With DFT (r2SCAN), we obtain for ordered Mg$_{0.75}$Zn$_{0.25}$S in P$\bar{4}$3m, No. 215 a maximum directional lattice thermal conductivity at 300 K from the Boltzmann transport equation with r2SCAN of 17.73 W/mK, an isotope-pure κ$_{ph}$ at T = 300 K, averaged over directions (BTE, r2SCAN) of 18.66 W/mK, a relative weight of four-phonon processes in the scattering of heat-conducting phonons at 300 K (r2SCAN Boltzmann transport) of 9.0 %, a MFP below which phonons contribute 50% of κ$_{lat}$ at 300 K (r²SCAN, BTE) of 70.0 nm, a lattice thermal conductivity along the a axis at 300 K from the Boltzmann transport equation with r2SCAN of 17.73 W/mK and a κ$_L$ along b at 300 K (r2SCAN, phonon BTE) of 17.73 W/mK.

With DFT (r2SCAN), we obtain for Ho$_5$Pt$_2$Te$_2$ in Cmcm, No. 63 (temperature: 300) (remark: without scattering by electrons; metallic, and in good metals electrons carry most of the heat; the lattice part leaves out scattering by electrons, so may be too high) a maximum directional lattice thermal conductivity at 300 K from the Boltzmann transport equation with r2SCAN of 0.63 W/mK, an isotope-pure κ$_{ph}$ at T = 300 K, averaged over directions (BTE, r2SCAN) of 0.50 W/mK, a lattice thermal conductivity along the a axis at 300 K from the Boltzmann transport equation with r2SCAN of 0.63 W/mK, a κ$_L$ along b at 300 K (r2SCAN, phonon BTE) of 0.45 W/mK and a c-axis lattice thermal conductivity at 300 K from the Boltzmann transport equation with r2SCAN of 0.41 W/mK.

With DFT (r2SCAN), we obtain for Sr$_3$Ga$_2$O$_6$ in I4/mmm, No. 139 a maximum directional lattice thermal conductivity at 300 K from the Boltzmann transport equation with r2SCAN of 6.23 W/mK.

Calculations on ordered CdGeAs$_{0.5}$P$_{1.5}$ in C2, No. 5 (temperature: 300) with r2SCAN+rVV10 yield a maximum directional lattice thermal conductivity at 300 K from the Boltzmann transport equation with r2SCAN of 10.89 W/mK, an isotope-pure κ$_{ph}$ at T = 300 K, averaged over directions (BTE, r2SCAN) of 10.49 W/mK, a relative weight of four-phonon processes in the scattering of heat-conducting phonons at 300 K (r2SCAN Boltzmann transport) of 12.2 %, a MFP below which phonons contribute 50% of κ$_{lat}$ at 300 K (r²SCAN, BTE) of 290.7 nm, a lattice thermal conductivity along the a axis at 300 K from the Boltzmann transport equation with r2SCAN of 10.19 W/mK and a κ$_L$ along b at 300 K (r2SCAN, phonon BTE) of 9.65 W/mK.

With r2SCAN+rVV10, we obtain for In$_2$GeS in I$\bar{4}$2d, No. 122 a maximum directional lattice thermal conductivity at 300 K from the Boltzmann transport equation with r2SCAN of 8.62 W/mK.

With DFT (r2SCAN), we obtain for BaPbTeO$_6$ in P312, No. 149 a maximum directional lattice thermal conductivity at 300 K from the Boltzmann transport equation with r2SCAN of 4.41 W/mK.

With DFT (r2SCAN), we obtain for rock-salt SrO in Fm-3m a maximum directional lattice thermal conductivity at 300 K from the Boltzmann transport equation with r2SCAN of 13.41 W/mK.

Calculations on ordered Cd$_{0.75}$Zn$_{0.25}$O in Pmn2$_1$, No. 31 with DFT (r2SCAN) yield a maximum directional lattice thermal conductivity at 300 K from the Boltzmann transport equation with r2SCAN of 8.08 W/mK and a fraction of bulk lattice thermal conductivity retained at a grain size of 50 nm at 300 K (r2SCAN) of 59.1 %.